the W–Pb pair (neutral atoms, isolated) (most stable electronic state found, E = 0 for the dissociated atoms) was studied in scalar-relativistic Hartree-Fock (remark: not checked against measurements; lacks spin-orbit coupling, which matters here), where its V(r = 1.2 Å) equals 152.8 eV, its V(r = 1.3 Å) equals 103.0 eV, its V(r = 1.4 Å) equals 70.41 eV, its V(r = 1.5 Å) equals 48.12 eV, its V(r = 1.6 Å) equals 32.65 eV and its V(r = 1.8 Å) equals 14.85 eV.
the Y–Ru pair (neutral atoms, isolated) (most stable electronic state found, E = 0 for the dissociated atoms) was studied in scalar-relativistic PBE0 (remark: not checked against measurements), where its V(r = 0.3 Å) equals 10305.4 eV, its V(r = 0.35 Å) equals 6981.4 eV, its V(r = 0.4 Å) equals 4969.1 eV, its V(r = 0.45 Å) equals 3490.6 eV, its V(r = 0.5 Å) equals 2504.6 eV and its V(r = 0.6 Å) equals 1401.2 eV.
Within scalar-relativistic r²SCAN, the Nb–Lu pair (neutral atoms, isolated) (most stable electronic state found, E = 0 for the dissociated atoms) (remark: not checked against measurements) is found to have a V(r = 1.4 Å) of 30.90 eV, a V(r = 1.5 Å) of 18.36 eV, a V(r = 1.6 Å) of 10.45 eV, a V(r = 1.8 Å) of 2.669 eV, a V(r = 2 Å) of -0.308 eV and a V(r = 2.2 Å) of -1.376 eV.
Within scalar-relativistic CCSD(T), the Br–Sb pair (neutral atoms, isolated) (most stable electronic state found, E = 0 for the dissociated atoms) (remark: not checked against measurements) is found to have a V(r = 0.45 Å) of 3569.9 eV, a V(r = 0.5 Å) of 2594.2 eV, a V(r = 0.6 Å) of 1481.0 eV, a V(r = 0.7 Å) of 895.9 eV, a V(r = 0.8 Å) of 546.7 eV and a V(r = 0.9 Å) of 336.5 eV.
the Sc–Y pair (neutral atoms, isolated) (most stable electronic state found, E = 0 for the dissociated atoms) was studied in scalar-relativistic r²SCAN (remark: not checked against measurements), where its V(r = 2 Å) equals 0.550 eV, its V(r = 2.2 Å) equals -0.516 eV and its V(r = 2.4 Å) equals -0.959 eV.
Within scalar-relativistic Hartree-Fock, the Ca–Y pair (neutral atoms, isolated) (most stable electronic state found, E = 0 for the dissociated atoms) (remark: not checked against measurements) is found to have a V(r = 2 Å) of 5.725 eV, a V(r = 2.2 Å) of 3.318 eV, a V(r = 2.4 Å) of 1.880 eV, a V(r = 2.6 Å) of 0.932 eV and a V(r = 2.8 Å) of 0.327 eV.
Within scalar-relativistic PBE0, the He–Na pair (neutral atoms, isolated) (most stable electronic state found, E = 0 for the dissociated atoms) (remark: not checked against measurements) is found to have a V(r = 1.2 Å) of 4.340 eV, a V(r = 1.3 Å) of 2.861 eV, a V(r = 1.4 Å) of 1.917 eV, a V(r = 1.5 Å) of 1.315 eV, a V(r = 1.6 Å) of 0.928 eV and a V(r = 1.8 Å) of 0.512 eV.
Within scalar-relativistic ωB97M-V, an isolated pair of neutral Cs atoms (lowest electronic state found, relative to the separate atoms) (remark: not checked against measurements) is found to have a V(r = 0.8 Å) of 829.0 eV, a V(r = 0.9 Å) of 541.4 eV, a V(r = 1 Å) of 363.5 eV, a V(r = 1.1 Å) of 253.1 eV, a V(r = 1.2 Å) of 181.6 eV and a V(r = 1.3 Å) of 132.9 eV.
an isolated pair of neutral H and P atoms (lowest electronic state found, relative to the separate atoms) was studied in scalar-relativistic CCSD(T) (remark: not checked against measurements), where its V(r = 1.2 Å) equals -2.364 eV.
an isolated pair of neutral Co and Nb atoms (lowest electronic state found, relative to the separate atoms) was studied in scalar-relativistic LDA (remark: not checked against measurements), where its V(r = 1.2 Å) equals 28.89 eV, its V(r = 1.3 Å) equals 13.85 eV, its V(r = 1.4 Å) equals 4.931 eV, its V(r = 1.5 Å) equals -0.182 eV, its V(r = 1.6 Å) equals -2.982 eV and its V(r = 1.8 Å) equals -5.009 eV.
an isolated pair of neutral Ca and Tl atoms (lowest electronic state found, relative to the separate atoms) was studied in scalar-relativistic MP2 (remark: not checked against measurements), where its V(r = 0.4 Å) equals 4295.6 eV, its V(r = 0.45 Å) equals 3043.1 eV, its V(r = 0.5 Å) equals 2220.0 eV, its V(r = 0.6 Å) equals 1261.0 eV, its V(r = 0.7 Å) equals 738.6 eV and its V(r = 0.8 Å) equals 446.0 eV.
Within scalar-relativistic r²SCAN, the Kr–I pair (neutral atoms, isolated) (most stable electronic state found, E = 0 for the dissociated atoms) (remark: not checked against measurements) is found to have a V(r = 0.7 Å) of 965.5 eV, a V(r = 0.8 Å) of 589.4 eV, a V(r = 0.9 Å) of 372.6 eV, a V(r = 1 Å) of 246.2 eV, a V(r = 1.1 Å) of 168.3 eV and a V(r = 1.2 Å) of 117.3 eV.
the Cs–Lu pair (neutral atoms, isolated) (most stable electronic state found, E = 0 for the dissociated atoms) was studied in scalar-relativistic Hartree-Fock (remark: not checked against measurements), where its V(r = 2.6 Å) equals 2.019 eV, its V(r = 2.8 Å) equals 1.082 eV, its V(r = 3 Å) equals 0.506 eV and its V(r = 3.25 Å) equals 0.083 eV.
Within scalar-relativistic PBE0, an isolated pair of neutral Br and Xe atoms (lowest electronic state found, relative to the separate atoms) (remark: not checked against measurements) is found to have a V(r = 2.2 Å) of 3.046 eV, a V(r = 2.4 Å) of 1.276 eV, a V(r = 2.6 Å) of 0.441 eV, a V(r = 2.8 Å) of 0.082 eV and a V(r = 3 Å) of -0.049 eV.
Within scalar-relativistic Hartree-Fock, the P–Tc pair (neutral atoms, isolated) (most stable electronic state found, E = 0 for the dissociated atoms) (remark: not checked against measurements) is found to have a V(r = 0.5 Å) of 1209.3 eV, a V(r = 0.6 Å) of 695.0 eV, a V(r = 0.7 Å) of 427.3 eV, a V(r = 0.8 Å) of 271.1 eV, a V(r = 0.9 Å) of 172.6 eV and a V(r = 1 Å) of 109.6 eV.
Within scalar-relativistic r²SCAN, an isolated pair of neutral W and Os atoms (lowest electronic state found, relative to the separate atoms) (remark: not checked against measurements; lacks spin-orbit coupling, which matters here) is found to have a V(r = 1.1 Å) of 164.0 eV, a V(r = 1.2 Å) of 97.38 eV, a V(r = 1.3 Å) of 56.56 eV, a V(r = 1.4 Å) of 31.21 eV, a V(r = 1.5 Å) of 15.72 eV and a V(r = 1.6 Å) of 6.390 eV.
the Pt–Au pair (neutral atoms, isolated) (most stable electronic state found, E = 0 for the dissociated atoms) was studied in scalar-relativistic CCSD(T) (remark: not checked against measurements; lacks spin-orbit coupling, which matters here), where its V(r = 1.2 Å) equals 140.3 eV, its V(r = 1.3 Å) equals 90.40 eV, its V(r = 1.4 Å) equals 57.57 eV, its V(r = 1.5 Å) equals 36.18 eV, its V(r = 1.6 Å) equals 22.28 eV and its V(r = 1.8 Å) equals 7.208 eV.
an isolated pair of neutral Ne and Bi atoms (lowest electronic state found, relative to the separate atoms) was studied in scalar-relativistic PBE0 (remark: not checked against measurements; lacks spin-orbit coupling, which matters here), where its V(r = 1.5 Å) equals 13.30 eV, its V(r = 1.6 Å) equals 9.162 eV, its V(r = 1.8 Å) equals 4.733 eV, its V(r = 2 Å) equals 2.824 eV, its V(r = 2.2 Å) equals 1.535 eV and its V(r = 2.4 Å) equals 0.835 eV.
the Na–Lu pair (neutral atoms, isolated) (most stable electronic state found, E = 0 for the dissociated atoms) was studied in scalar-relativistic Hartree-Fock (remark: not checked against measurements), where its V(r = 1.2 Å) equals 43.81 eV, its V(r = 1.3 Å) equals 30.41 eV, its V(r = 1.4 Å) equals 21.43 eV, its V(r = 1.5 Å) equals 15.35 eV, its V(r = 1.6 Å) equals 11.00 eV and its V(r = 1.8 Å) equals 5.954 eV.
Within scalar-relativistic CCSD(T), the Mn–Au pair (neutral atoms, isolated) (most stable electronic state found, E = 0 for the dissociated atoms) (remark: not checked against measurements) is found to have a V(r = 2.2 Å) of -1.438 eV.
Within scalar-relativistic MP2, the Zn–Sb pair (neutral atoms, isolated) (most stable electronic state found, E = 0 for the dissociated atoms) (remark: not checked against measurements) is found to have a V(r = 0.8 Å) of 443.2 eV, a V(r = 0.9 Å) of 274.1 eV, a V(r = 1 Å) of 168.2 eV, a V(r = 1.1 Å) of 104.5 eV, a V(r = 1.2 Å) of 66.15 eV and a V(r = 1.3 Å) of 42.39 eV.
the B–Cl pair (neutral atoms, isolated) (most stable electronic state found, E = 0 for the dissociated atoms) was studied in scalar-relativistic LDA (remark: not checked against measurements), where its V(r = 0.3 Å) equals 917.6 eV, its V(r = 0.35 Å) equals 637.4 eV, its V(r = 0.4 Å) equals 454.2 eV, its V(r = 0.45 Å) equals 332.4 eV, its V(r = 0.5 Å) equals 250.0 eV and its V(r = 0.6 Å) equals 152.6 eV.
the O–W pair (neutral atoms, isolated) (most stable electronic state found, E = 0 for the dissociated atoms) was studied in scalar-relativistic PBE0 (remark: not checked against measurements; lacks spin-orbit coupling, which matters here), where its V(r = 0.8 Å) equals 144.8 eV, its V(r = 0.9 Å) equals 80.63 eV, its V(r = 1 Å) equals 44.12 eV, its V(r = 1.1 Å) equals 22.12 eV, its V(r = 1.2 Å) equals 8.867 eV and its V(r = 1.3 Å) equals 0.975 eV.
Within scalar-relativistic r²SCAN, the H–Te pair (neutral atoms, isolated) (most stable electronic state found, E = 0 for the dissociated atoms) (remark: not checked against measurements) is found to have a V(r = 0.25 Å) of 687.8 eV, a V(r = 0.3 Å) of 463.7 eV, a V(r = 0.35 Å) of 320.7 eV, a V(r = 0.4 Å) of 227.6 eV, a V(r = 0.45 Å) of 165.9 eV and a V(r = 0.5 Å) of 124.0 eV.